First-principles data

trigonal barium bismuth oxide (BaBi₂O₆) (P3̄1m, trigonal)
functional: PBEsol
remark: doubtful
directionally averaged hole effective mass (harmonic mean): 4.024 m₀